Calculated properties

| formula | symmetry | case | method | result |
|---|---|---|---|---|
| Ca2YNbO6 | P21/c | - | r2SCAN | work of adhesion to Al(001) by r2SCAN 0.98 J/m²; wetting ratio with Al(001) by r2SCAN 0.46 |
| TbCr2Si2C | P4/mmm | - | r2SCAN | work of adhesion to Al(001) by r2SCAN 1.90 J/m²; wetting ratio with Al(001) by r2SCAN 0.884 |
| ScZr2In | I4/mmm, no. 139 | partner: Al(001), face: (1 1 2) | r2SCAN | work of adhesion to Al(001) by r2SCAN 2.60 J/m²; wetting ratio with Al(001) by r2SCAN 1.211; energy of the interface with Al(001) by r2SCAN -0.09 J/m² |